First-principles data

α-Al2O3 [R-3c], Hf on Al's site next to Zr on Al's site, charge 0; DFT-r2SCAN (remark: such values missed their lab check, which had only other elements); average change in aluminum 2p binding energy from its perfect-crystal value for 5 atoms 3.0 Å from the defect center (initial-state approximation) -0.01 eV
wurtzite AlN [P63mc], Be on Al's site, charge -1; DFT-r2SCAN (remark: such values missed their lab check, which had only other elements); average change in aluminum 2p binding energy from its perfect-crystal value for 6 atoms 3.0 Å from the defect center (initial-state approximation) -0.58 eV; average change in aluminum 2p binding energy from its perfect-crystal value for 5 atoms 3.1 Å from the defect center (initial-state approximation) -0.58 eV
rhombohedral lanthanum aluminium oxide [R-3c, rhombohedral], point defect Ca_La, in the q = -1 charge state; DFT-r2SCAN (remark: such values missed their lab check, which had only other elements); average change in aluminum 2p binding energy from its perfect-crystal value for 4 atoms 3.3 Å from the defect center (initial-state approximation) -0.13 eV